Compound	Space group	Case	Theory	Remark	Result
amorphous ternary oxide containing gallium and zinc in a mole ratio of 1 to 5	-	Ga atom (bonded to 4 O; 3.96 Å from the defect) at interstitial H (charge -1; as a hydroxyl; nearest metals Zn at 2.5 Å, Zn at 2.5 Å, Zn at 3.3 Å, Zn at 3.4 Å and Zn at 3.6 Å)	r²SCAN	not checked against measurements; a learned potential made the glass; it may ionize in a larger cell; metals trap two of the electrons, and in HSE06 such forms are almost never as stable as charge +1; without the cell's charged background, about 0.2 eV higher per unit of positive charge; with the core hole its sign may differ	initial-state Ga 1s binding-energy shift (relative to its element's mean in the defect-free film) 0.02 eV; initial-state Ga 1s binding-energy shift (relative to the same atom without the defect) 0.00 eV
P at an Nb site in a-Ni$_{60}$Nb$_{40}$	-	mean over sites	r²SCAN	a learned potential made the glass	Bader charge of P -0.88 e; Bader volume of P 16.5 Å³; magnetic moment of P 0 μB; distance from P to its nearest atom 2.29 Å
bare Ru(0001) slab	-	N atom (bonded to H and 2 C, and to Ru of the surface) of intact adsorbed HNEt2, coverage 0.99 per nm²	r²SCAN ΔSCF on r²SCAN+rVV10 geometries	not checked against measurements	core-level N 1s binding-energy shift (relative to N bonded to H and 2 C in gaseous HNEt2, after adding the adsorbate-free surface's work function) 0.22 eV; initial-state part of the N 1s shift (relative to N bonded to H and 2 C in gaseous HNEt2, after adding the adsorbate-free surface's work function) 3.13 eV; final-state (screening) part of the N 1s shift (relative to N bonded to H and 2 C in gaseous HNEt2, after adding the adsorbate-free surface's work function) -2.91 eV
the reaction SiF2I* → SiF2* + I* on Co/Si-terminated CoSi2(110)	-	-	optB88-vdW//rev-vdW-DF2	not checked against measurements	reaction energy (each species adsorbed separately) 0.10 eV
a-Al$_2$O$_3$-coated a-InGaZnO$_4$	-	O atom (bonded to 1 Al at 1.79 Å, 1 Ga at 1.80 Å and 1 In at 2.23 Å; 2.4 Å from the defect's centre; 0.4 Å into the amorphous InGaZnO4 from the interface) at an O vacancy (charge +2; 0.2 Å into the amorphous InGaZnO4 from the interface) in a stack	PBEsol ΔSCF on HSE06 geometries	atoms' shifts narrowly missed their lab check; one small model of the interface; includes a wider rearrangement of the stack; not converged with the cell's size	core-level O 1s binding-energy shift (relative to the mean line inside the amorphous InGaZnO4 without the defect) 0.79 eV; initial-state part of the O 1s shift (relative to the mean line inside the amorphous InGaZnO4 without the defect) 0.11 eV
hydroxylated α-cristobalite SiO$_2$(101) (single silanols, 4.9 OH/nm²)	-	band of the Si-O stretch of OH bonded to Si (one mode per cell) at the reacting site after the step O-HfCl3* + MeOH → O-HfCl2(OMe)* + HCl (earlier: HfCl4 binds at O-H and loses Cl as HCl), 1.6 nm² cell	r²SCAN+rVV10	the product may have lower forms	mean length of the stretching bonds 1.614 Å; Cartesian force constant between the bond's two atoms (along the bond) 28.4 eV/Å²
monoclinic hafnium oxide	-	aluminum-for-hafnium substitution neighboring an yttrium-for-hafnium substitution, charge -1, spin 1/2, about C1 symmetry, nucleus: O with 3 Hf at 2.04 to 2.13 Å, 4.9 Å from the atom with the most spin	r²SCAN on HSE06 geometries	this charge is never the stable one	net spin on the atom (in its Voronoi cell) 0.018 electrons
zirconium disilicide (ZrSi$_2$)	Cmcm, No. 63	C49 structure, axes c < a < b, in shear on (010) along [100], other stresses relaxed	r²SCAN	-	shear modulus (at small strain) 116 GPa
amorphous 2:1:3 indium-gallium-zinc oxide	-	Ga atom (neighbours O at 1.82, 1.85, 1.85 and 1.90 Å; nearest metal Zn at 2.89 Å; 4.85 Å from the defect) at an O vacancy with one H 3.0 Å away (charge 0; as H on metal; the missing O was bonded to 2 In and 2 Zn; the metals nearest to the vacant site are In at 1.8 Å, Zn at 2.1 Å, Zn at 2.1 Å, Zn at 2.5 Å and Zn at 3.4 Å)	HSE06 on r²SCAN geometries	a learned potential made the glass; the structure isn't a minimum in HSE06; this form is never the stable one in HSE06	net s spin on the atom (in its PAW sphere) 0.002 electrons; net p spin on the atom (in its PAW sphere) 0.002 electrons; net d spin on the atom (in its PAW sphere) 0.001 electrons
amorphous ternary oxide containing indium and zinc in a mole ratio of 1 to 5	-	O atom (of a hydroxyl; neighbours Zn at 1.93 Å (which has 4 O), Zn at 1.93 Å (4 O); H at 1.022 Å; 1.02 Å from the defect) at interstitial H (charge -1; as a hydroxyl; nearest metals Zn at 2.4 Å, Zn at 2.6 Å, Zn at 2.7 Å, Zn at 2.9 Å and Zn at 3.0 Å)	LAK on r²SCAN geometries	such values missed their lab check; a learned potential made the glass; it may ionize in a larger cell; metals trap two of the electrons, and in HSE06 such forms are almost never as stable as charge +1	quadrupole coupling C_Q of ¹⁷O -4.44 MHz; field-gradient asymmetry η 0.80
Si(100)-2×1 with the dangling bond of every dimer atom saturated by one F	-	etch step (*Si)2(*SiF)SiF → the surface without it + SiF2(g) (SiF2 leaving, with its neighbour's F; doped with P; P in place of a subsurface Si, two bonds from the site), 1.18 nm² cell	r²SCAN+rVV10	for the first to leave a perfect terrace; for very heavy doping, and the dopant's effect is uncertain by about 0.1 eV; its k-points omit Γ, so the gap may be too wide	highest occupied level of the slab (after the step, with any gaseous product gone, relative to vacuum) -5.81 eV; lowest unoccupied level of the slab (after the step, with any gaseous product gone, relative to vacuum) -5.63 eV
Al-doped Σ5 (310)[001] symmetric tilt grain boundary in bcc W	-	substituting for W, 6.3 solute atoms per nm²	LAK + Landauer transport	the same calculation in r2SCAN missed its lab check on pure metals' clean boundaries; the solute changed the boundary's structure; may not be converged	specific resistance added to the clean boundary's 1.19 fΩ m²; specific resistance 2.48 fΩ m²; mean electron reflection probability 65.5 %; Landauer conductance per area 0.2642 ×10¹⁵ S/m²